Computed values

r2SCAN run on melt-quenched amorphous InGaZnO4 (quench rate 270 K/ps), Ga atom (bonded to 4 O; 3.12 Å from the defect) at an O vacancy (charge +2; the missing O was bonded to 1 In, 1 Ga and 1 Zn; nearest metals In at 1.9 Å, Zn at 2.0 Å, Ga at 2.5 Å, Ga at 3.1 Å and Ga at 3.3 Å) (remark: such values missed their lab check; a learned potential made the glass) finished: ⁷¹Ga quadrupole coupling C_Q (eQV_zz/h) = 28.5 MHz, electric-field-gradient (EFG) asymmetry η = 0.64
ωB97X-D3(BJ) run on transition state for NH3 + Si(OCH3)(OSiH3)3 → Si(OH)(OSiH3)3 + CH3NH2 in the gas phase, singlet path; second reactant: a molecular model of a methoxy group; surface modeled: silica finished: absolute frequency of the imaginary mode = 699 cm^-1, Hirshfeld charge of the first reactant fragment = 0.24 e
r2SCAN run on Si dangling bond (backed by two N and one O) with added H near the interface of Si2N2O on Si(001), 3.5 Å from interface 1 on the amorphous Si2N2O side (remark: one site in one model; a lower structure may be missing; not checked against measurements) finished: binding energy (positive if bound) relative to interstitial H 4.5 Å into the amorphous Si2N2O (Fermi level at the VBM of Si) = 0.77 eV, binding energy (positive if bound) relative to interstitial H 4.5 Å into the amorphous Si2N2O (Fermi level at mid-gap of Si) = 1.15 eV, binding energy (positive if bound) relative to interstitial H 4.5 Å into the amorphous Si2N2O (Fermi level at the CBM of Si) = 1.53 eV
HSE06 run on 3C-SiC, Sr_C (remark: not converged with the cell's size) finished: E(2+/1+) - E_VBM = 1.54 eV, E_CBM - E(2+/1+) = 0.69 eV
PBEsol ΔSCF on HSE06 geometries run on atomistic model 2 of SiO2 on the (001) surface of silicon, Si atom (bonded to 1 H at 1.48 Å, 1 O at 1.62 Å and 2 Si at 2.30 to 2.31 Å; bonded to the added H; 2.3 Å into the Si from the interface) at a regular Si-Si bond with added H (charge 0; spin moment 1 μB; 1.8 Å into the Si from the interface) in a stack (remark: atoms' shifts narrowly missed their lab check; one small model of the interface; atoms move off their sites; the passivant doesn't stay bonded at the defect; the named bond stays whole, and another breaks; the frozen core made Si's shifts 12% too large in test molecules) finished: Si 2p core-level shift in the initial-state approximation, relative to the average for atoms inside the silicon in the absence of the defect = 0.04 eV, final-state contribution to the Si 2p core-level shift relative to the mean line inside defect-free Si = 0.52 eV
rev-vdW-DF2//r²SCAN+rVV10 run on bare TiN(100), reaction MoO2Cl2 → MoO2Cl* + Cl* at a full inhibitor layer of butylphosphonic acid (bound by BuPO3H2 → PC4H10O3* + ½ H2; 5.6 per nm²), 1.78 nm² cell (remark: not checked against measurements; from a constrained structure, not a true saddle; its electronic state is in doubt) finished: ETS − E(separated reactants) = 6.10 eV, ETS − EIS, with the adsorbed state as initial state (IS) = 6.53 eV, shift of the transition-state energy by the inhibitor, inhibited less uninhibited surface, each at its best site = 9.35 eV
rev-vdW-DF2 run on Al(hfac)(CH3) adsorbed on Rh(111), hfac: hexafluoroacetylacetonate (remark: this method missed its lab check) finished: E_form (ref. Al(s), CH4(g), H2O(g), HF(g), H2(g)) = 5.83 eV
PBE0-D3(BJ)//ωB97X-D3(BJ) run on the gas-phase dissociative ionization e⁻ + Ir(EtCp)(cod) → Ir(cod)⁺ + EtCp + 2 e⁻, cod: 1,5-cyclooctadiene (remark: not checked against measurements) finished: reaction threshold energy from thermochemistry at 0 K = 10.76 eV
HSE06 run on O-O dimer formed by self-trapped holes (peroxide, defect charge +2) in an amorphous oxide with cation ratio In:Ga:Zn = 4:1:1, on atoms within a few Å of an O site at the top of the valence band, originally bonded to Ga at 1.83 Å, Zn at 1.94 Å, Zn at 2.10 Å, In at 2.17 Å (remark: a learned potential made the glass; not checked against measurements, and a related check on crystals missed; a single hole may be bound too weakly; one site in one model; includes a lasting rearrangement of the glass; a lower form of another sort isn't counted) finished: correlation energy U = -1.05 eV
PBEsol run on Al2CuMg [Cmcm] (remark: not checked against measurements) finished: ballistic conductance per unit area across the (111) plane = 0.662 ×10¹⁵ S/m², direction-averaged specific Sharvin conductance = 0.625 ×10¹⁵ S/m²
PBEsol run on asymmetric 64° (7 -5 10)/(3 -1 22) interface in a bicrystal of C11b WSi2 (remark: not checked against measurements; a lower structure may exist) finished: grain-boundary energy γGB = 2.4 J/m²
r²SCAN+rVV10 run on coherently strained Os on Pd(111) finished: biaxial coherency strain relative to the film's own unstrained hexagonal close-packed (0001) plane (positive in tension) = 0.7 %
transition-state theory with Eckart tunneling on PBE0-D3(BJ)//ωB97X-D3(BJ) run on gas-phase oxidative addition NbCp(CO)3 + NH3 → NbH(NH2)Cp(CO)3 (remark: the same calculation in ωB97M-V missed its lab check on rates; may be far slower at low pressure) finished: log10(k∞/cm³ molecule⁻¹ s⁻¹) at 100 °C = -17.7, log10(k∞/cm³ molecule⁻¹ s⁻¹) at 200 °C = -16.9, log10(k∞/cm³ molecule⁻¹ s⁻¹) at 300 °C = -16.3, log10(k∞/cm³ molecule⁻¹ s⁻¹) at 400 °C = -15.9
PBE0-D3(BJ)//ωB97X-D3(BJ) run on reaction Ni(PH3)(g) → Ni(g) + PH3(g) (remark: not checked against measurements; the double hybrid and the other functionals disagree) finished: BDE at 0 K = 0.71 eV
LC-ωPBE-D3(BJ)/SMD//B3LYP-D4 run on aqueous cleavage of the Si-O bond of Si(OSi(OH)3)2(OH)-OSi(OH)3 (a cluster model of SiO2) by OH⁻, 1 M etchant, 3 more waters treated explicitly, associative channel (remark: this method missed its lab check) finished: relative Gibbs energy of the pre-reactive complex (25 °C, separated reactants as zero) = -43.6 kJ mol⁻¹, relative free energy ΔG of the adduct IM1 at 25 °C (separated reactants taken as zero) = 23.0 kJ mol⁻¹, relative Gibbs energy of the adduct INT2 (25 °C, separated reactants as zero) = 2.9 kJ mol⁻¹, ΔG(TS3, Si–O cleavage) vs. separated reactants at 25 °C = 25.4 kJ mol⁻¹, Gibbs free energy of the product complex relative to the separated reactants at 25 °C = -20.3 kJ mol⁻¹
RPBE-D3//r²SCAN+rVV10 run on SiCl2 on hydroxylated α-cristobalite SiO2(101) with 4.9 Q3 silanols per nm², not dissociated, surface concentration 0.61E14 cm-2 (remark: the same calculation in r2SCAN+rVV10 missed its lab check; at best metastable, as a reacted form is lower in r2SCAN+rVV10) finished: ΔE_ads (negative means binding) = -0.63 eV
PBEsol run on LaAlO3 crystallized in a perovskite lattice, (001) film at +1% biaxial strain, space group Imma, pseudocubic axes a ≤ b (remark: the same calculation in PBEsol on the r2SCAN+rVV10 structure missed its lab check) finished: ε∞,aa = 4.80, relative permittivity at optical frequencies for E ∥ b = 4.80, high-frequency dielectric constant along c = 4.70
PBE0-D3(BJ) on r²SCAN+rVV10 geometries run on Si4O5N2 with an amorphous structure, one N2 molecule, in one cell's bottleneck window, ringed by 7 Si, 3 N and 4 O, centered 2.18 Å from the nearest glass atom before guest insertion, minimum guest–host separation 2.36 Å (N–O) (remark: not checked against measurements; a learned potential made the glass) finished: Ea for permeation (highest transition state on the easiest route through the glass vs. the free gas) = 2.29 eV, ETS − E_min for diffusion (TS: highest point of the easiest path through the glass, min: lowest-energy site) = 2.36 eV
rev-vdW-DF2 run on Mo((CH3)3CNH2)((CH3)3CN)(NH) adsorbed on Mo/N-terminated β-Mo2N(001) finished: net QTAIM charge on the adsorbate = -0.49 e, ΔWF on adsorption, 1.62 nm² per adsorbate = -1.08 eV, highest-frequency harmonic mode of the adsorbate = 3355 cm^-1
PBEsol ΔSCF on r²SCAN+rVV10 geometries run on bare Ru(0001), C atom (in C10H9Ru; bonded to H, 2 C and Ru, and to Ru of the surface; one of 2 alike) of the adsorbed product of the step RuCp2 → C10H9Ru* + H* (RuCp2 dissociates at a C-H bond of a ring), coverage 0.99 per nm² (remark: not checked against measurements; the product may have lower forms) finished: ΔBE(C 1s) vs. C bonded to H, 2 C and Ru in RuCp2(g) after adding Φ of the adsorbate-free surface = -0.46 eV
r²SCAN+rVV10 run on wz-AlN:Zn,Ti with 16.7% Zn and 16.7% Ti as percentages of all cation sites, (0001) film, +3% epitaxial strain, one Al32Zn8Ti8N48 SQS supercell finished: mean qB(Al) = 2.49 e, mean qB(Zn) = 1.11 e, mean qB(Ti) = 2.05 e, mean qB(N) = -2.19 e
DD-PBE0 + transition-state theory with r²SCAN prefactors run on amorphous Ga2O3 with an O vacancy, model 1 (180 atoms/cell) (remark: a learned potential made the glass; not checked against measurements; the highest saddle's energy is only estimated) finished: activation energy Ea for diffusion of the defect with charge +2 between 100 and 400 °C = 2.01 eV, common logarithm of the pre-exponential diffusion constant D₀ in cm² s⁻¹, charge state +2, 100 to 400 °C = -0.8
r²SCAN+rVV10 with HSE06 band edges run on α-GeTe [R3m, No. 160], B_i (remark: a lower state may be missing; spin-orbit coupling matters here, and is left out; a charge may not be stable; this method missed its lab check) finished: E(2-/3-) - E_VBM = 0.43 eV, E_CBM - E(2-/3-) = 0.29 eV
rev-vdW-DF2 run on MoO2Br2 adsorbed on Mo(110) precovered with 3.6 C2H5 per nm², 1.12 nm² cell (remark: this method missed its lab check on clean surfaces; the layer rearranges into a higher form than its reference, and a lower one may exist; it may split as it lands) finished: change in adsorbate binding energy from the clean surface (positive = weakened, negative = strengthened) = 0.90 eV
PBE0-D3(BJ)//ωB97X-D3(BJ) run on gaseous Mo(iPrCp), name: (isopropylcyclopentadienyl)molybdenum (remark: not checked against measurements) finished: adiabatic ionisation potential (AIP) for forming the rearranged cation = 5.48 eV, electron affinity (vertical) = 0.81 eV, EA (adiabatic) = 0.97 eV, first VDE of the corresponding monoanion = 1.08 eV
HSE06 on r²SCAN geometries run on potassium interstitial in amorphous InGaZnO4, EF at midgap (remark: not checked against measurements; a learned potential made the glass) finished: preferred charge state = 1 e
PBE0-D3(BJ) run on the gas-phase reaction RhH(PF3)4 → Rh(PF3)4 + H (remark: not checked against measurements) finished: bond dissociation enthalpy at 298 K = 306.2 kJ mol⁻¹, ΔrS(298 K, 1 bar) = 144 J/(mol K)
r²SCAN+rVV10 run on SiH4 adsorbed on fluorinated monoclinic ZrO2(001) with 7.5 bridging F per nm², not dissociated, surface concentration 0.93E14 cm-2 (remark: not checked against measurements) finished: ΔE_ads (negative means binding) = -0.42 eV
ωB97M-V//PBE0-D3(BJ) run on the gas-phase reaction W(O)HCl3 → WOCl2 + HCl (remark: not checked against measurements; the products need a change of spin) finished: enthalpy of activation at 298 K (one step) = 163.6 kJ mol⁻¹, Gibbs free energy of activation at 298 K and 1 bar (one step) = 156 kJ mol⁻¹, Gibbs free energy of activation at 500 K and 1 bar (one step) = 152 kJ mol⁻¹, Gibbs free energy of activation at 700 K and 1 bar (one step) = 148 kJ mol⁻¹
harmonic transition-state theory on rev-vdW-DF2 run on surface reaction TaBr2_ads + H_ads → TaBr_ads + HBr_ads on Al-terminated Al3Ta(110) (remark: this method missed its lab check on barriers) finished: log10 of the forward rate coefficient in s⁻¹ per surface site at 200 °C, for unit coverages of the reactants = -6.2, log10 of the forward rate coefficient in s⁻¹ per surface site at 300 °C, for unit coverages of the reactants = -2.7, log10 of the forward rate coefficient in s⁻¹ per surface site at 400 °C, for unit coverages of the reactants = -0.3, log₁₀(k_−1/s⁻¹), reverse step, per site with θ = 1 for each reacting adsorbate, T = 300 °C = 12.3
PBE0-D3(BJ) run on gas-phase reaction Ti(NiPr2)4 → TiH(NiPr2)3 + iPrN=CMe2 (remark: not checked against measurements) finished: ΔH_298K for the reaction = 114.2 kJ mol⁻¹, ΔrS(298 K, 1 bar) = 258 J/(mol K)
HSE06 run on AlN (wurtzite), Y content 16.7% of all cation sites, Y in alternate (0001) layers only, unstrained Al40Y8N48 supercell (remark: this method missed its lab check) finished: theoretical electronic band gap (counting any defect levels) = 4.3 eV